coherent interface of W(001) with TiN(001), 1:1 surface unit cells, twist angle 0°, in-plane strain in TiN of 5.9% and 5.9% by RPBE (remark: the same calculation in r2SCAN missed its lab check; an idealized interface; the partner is strained, as a thick film wouldn't be; a lower structure may exist) -> work of adhesion 4.66 J/m²
the CsCl-type RuSi(110) / 4 atomic planes of hcp Ru(0001) / CsCl-type RuSi(110) junction, listed from the bottom up, matched at 8:15:8 surface cells, strained by up to 1.1%, close-packed rows parallel by PBEsol (remark: the same calculation in r2SCAN missed its lab check; an idealized interface) -> work of adhesion (between the Ru and the upper RuSi) 4.39 J/m²
coincidence interface of tetragonal MoSi2(110) with bcc Ta(110), 3:7 interface supercell, azimuthal rotation 24.7°, misfit strain of 1.4% and -3.1% taken up by Ta by RPBE (remark: the same calculation in r2SCAN missed its lab check; an idealized interface) -> work of adhesion 3.81 J/m²
the Si-terminated fluorite NiSi2(111) / 7 atomic planes of Ta-terminated rock-salt TaN(111) / Si-terminated fluorite NiSi2(111) junction, listed from the bottom up, matched at 3:4:3 surface cells, strained by up to 3%, each crystal's close-packed rows turned from the last one's by 30° then 30°, the two leads aligned by RPBE (remark: the same calculation in r2SCAN missed its lab check; an idealized interface) -> work of adhesion (between the TaN and the upper NiSi2) 2.88 J/m²